Compound  Space group  Case  Functional  Remark  Result
amorphous In-Ga oxide (In:Ga = 1:5)  -  Ga atom (bonded to 4 O and 1 H; to 4 O without the defect; 1.76 Å from the defect) at interstitial H (charge -1; as H on metal; nearest metals Ga at 1.7 Å, Ga at 1.8 Å, Ga at 2.7 Å, Ga at 3.2 Å and Ga at 3.2 Å)  r2SCAN meta-GGA  such values missed their lab check; a learned potential made the glass; usually not the lowest form at this charge  ⁷¹Ga quadrupolar coupling constant C_Q 19.0 MHz; electric-field-gradient (EFG) asymmetry η 0.62
Si2CN4  Aea2  Mn dopant on a Si site  r2SCAN meta-GGA  -  d_min(Mn–N), q = +1 1.74 Å; distance of the Mn atom from the lattice site, charge +1 0.03 Å; d_min(Mn–N), q = 0 1.84 Å; distance of the Mn atom from the lattice site, charge 0 0.16 Å; d_min(Mn–N), q = -1 1.91 Å; distance of the Mn atom from the lattice site, charge -1 0.23 Å
oxygen vacancy near the interface between nitrided SiO2 and the polar faces of 4H-SiC  -  5.6 Å into the amorphous SiO2 from interface 1, the Si face, (0001), of 4H-SiC against nitrided SiO2, total charge +1, reaction: Si-H-Si → Si-Si + H on a nearby anion  HISS  one path at one site in one model; not checked against measurements  forward activation energy 2.78 eV; backward barrier 2.16 eV; reaction energy ΔE_r (E_FS − E_IS) 0.62 eV
HfO2(-111) (monoclinic, hydroxylated, terminal OH 2.3/nm², bridging OH 2.3/nm²)  -  band of the O-H stretch of hydrogen-bonded OH bonded to two Hf (one mode per cell) at the reacting site before the step OH* + MeSO3H → O3SMe* + H2O, cell area 1.3 nm²  rev-vdW-DF2  not checked against measurements  surface-normal component of the infrared intensity per cell 38 km/mol
monoclinic Ga2O3  -  Zn–Si defect pair (Zn_{Ga}–Si_{Ga}), charge +1, at a 4-fold site of Ga, C1 symmetry, local vibrational mode: the 3rd highest of 4, mainly a stretch of O-Si  r2SCAN meta-GGA  its lab check passed, but had no case like this  mode frequency (harmonic) 858 cm⁻¹; harmonic wavenumber for ²⁸Si → ³⁰Si isotopic substitution at the Si atom of the defect 850 cm⁻¹; harmonic vibrational frequency with ¹⁸O substituted for ¹⁶O at an O site 1.66 Å from the defect Si atom 837 cm⁻¹
HfF4(100) with a single extra HfF4 formula unit  -  ligand transfer F* + Hacac → acac* + HF, which hands acac to the added Hf atom (originally bonded to 6 F), 1.52 nm² surface cell  transition-state theory on HSE06-D3(BJ)//r²SCAN+rVV10  r2SCAN+rVV10 missed its lab check on barriers; a higher saddle may lie on the way; a lower path may exist  log10 k (k in s⁻¹) at 150 °C, starting from the adsorbed state -6.9; log10 k (k in s⁻¹) at 250 °C, starting from the adsorbed state -3.1; log10 k (k in s⁻¹) at 350 °C, starting from the adsorbed state -0.5
gas-phase protolytic ligand exchange between IrCl(CO)3 and CH3CH(CH3)OH forming Ir(CH3CH(CH3)O)(CO)3 and HCl  -  -  ωB97X-D3(BJ)  -  ΔS_rxn at 298 K and 1 bar -28.2 J/(mol K); ΔZPE of reaction -11.6 kJ/mol
amorphous multicomponent oxide with In, Ga and Zn cations in a mole ratio of 1:4:1  -  O atom (bonded to 2 Ga and 1 Zn; 3.70 Å from the defect) at an O vacancy holding one H (charge +1; as H on metal; the missing O was bonded to 2 Ga and 1 Zn; nearest metals Ga at 1.9 Å, Ga at 1.9 Å, Zn at 2.3 Å, Zn at 3.6 Å and Zn at 3.7 Å)  r2SCAN meta-GGA  such values missed their lab check; a learned potential made the glass  ¹⁷O QCC (C_Q) 5.61 MHz; electric-field-gradient (EFG) asymmetry η 0.38
Co adatom on Au(100)  -  -  transition-state theory on r²SCAN+rVV10  this method missed its lab check on barriers  per-path rate constant for hopping in the lowest-barrier direction at 25 °C 0.00017 s⁻¹; per-path rate constant for hopping in the lowest-barrier direction at 100 °C 0.34 s⁻¹; per-path rate constant for hopping in the lowest-barrier direction at 250 °C 2000 s⁻¹; per-path rate constant for hopping in the lowest-barrier direction at 400 °C 240000 s⁻¹
SiO2 (amorphous, low density)  -  reaction Si-O + H2 → Si-H + H-O of one molecule with one Si-O bond, representative scissile bond of 1.61 Å, attacked Si center 4-fold coordinated by O, departing O 2-fold by Si with a bond angle of 146°  r²SCAN on r²SCAN+rVV10 geometries  not checked against measurements; the glass is a bond-switching model  ΔE(free molecule + empty glass → pre-reaction complex) 0.00 eV
Si2N2O  Cmc21  Cr dopant on a Si site, charge +1, spin 1/2, about C1 symmetry, nucleus: Si with 1 O at 1.61 Å and 3 N at 1.71 to 1.77 Å, 3.02 Å from the atom with the most spin  PBEsol on HSE06 geometries  -  N↑ − N↓ in the atom's Voronoi cell 0.010 electrons
hydroxylated α-Al2O3(1-102), with 4.1 terminal OH and 4.1 bridging OH per nm², after adsorbing 4.9 HCl per nm²  -  1.22 nm² surface cell  r²SCAN+rVV10  the starting surface has a lower form  initial mean Bader charge of surface O later bonded to 1 added H -1.60 e; mean net atomic charge (Bader) after modification, surface O with 1 added H neighbors -1.47 e; mean d(O–Al) of intact back bonds, pre-modification, surface O receiving 1 added H 1.853 Å; avg. O-Al back bond length, modified surface, intact bonds, surface O with 1 added H 1.953 Å
amorphous In-Zn mixed oxide with a molar In-to-Zn ratio of 1:2  -  O atom (neighbours Zn at 1.96 Å (which has 4 O), Zn at 1.97 Å (4 O), Zn at 2.07 Å (4 O), In at 2.21 Å (6 O)), pristine, quenched model 5, 1 eV broadening, energies calibrated against the measured ZnO peak  r²SCAN with a full core hole  such values missed their lab check; a learned potential made the glass  O K-edge XANES onset energy at σ = 0.25 Mb 532.04 eV; O K-edge XAS intensity-weighted average energy (IWAE, 528–548 eV) 538.37 eV; position of the 1st of 3 absorption peaks at the O K edge 534.0 eV; O K-edge absorption peak energy (2nd of 3 peaks) 536.9 eV; position of the 3rd of 3 oxygen K-edge X-ray absorption peaks 547.2 eV
an O vacancy near the interface of amorphous SiO2 on amorphous InGaZnO4 (model 2)  -  0.5 Å into the amorphous InGaZnO4 from interface 2, total charge 0, reaction: the O vacancy + H2 → 2 H on its cations  HSE06 hybrid DFT  one path at one site in one model; not checked against measurements  IS energy referenced to the separated reactants, neutral site and gas-phase H2 0.44 eV; transition-state energy relative to the isolated neutral site and gas-phase H2 1.66 eV; E_FS relative to neutral site + H2(g) -0.49 eV
the reaction Mo(CH2CHCH2)Cp(CO)2* → Mo(cyclo[CCHCHCHCH])(CH2CHCH2)(CO)2* + H* on Mo(321) precovered with 10.8 O per nm²  -  1.67 nm² cell  harmonic transition-state theory on RPBE//rev-vdW-DF2  the barrier may be far too high, as the path may not begin at the reactant's lowest pose; any barrier to entering the layer is left out; may be too fast, as any rise to the separated fragments isn't counted  log10 of the reactive sticking coefficient at 300 °C, neglecting site blocking by the layer -31.4
ZrSiO4  I41/amd  N migration by the vacancy mechanism, path: the lowest for long-range travel, on O's site, paired with a vacancy of O, charge -1  HSE06 hybrid DFT  a rival form or path lies close; not checked against measurements  lowest principal value of the migration dipole tensor, P_saddle − ⟨P_ground⟩ with the ground state averaged over its orientations (positive when it dilates the lattice) 10.1 eV; middle principal value of the elastic dipole difference between the transition state and the orientational average of the ground state, positive for expansion 13.4 eV; largest principal value of the saddle-point elastic dipole tensor relative to the orientationally averaged ground-state dipole tensor (positive for lattice expansion) 20.5 eV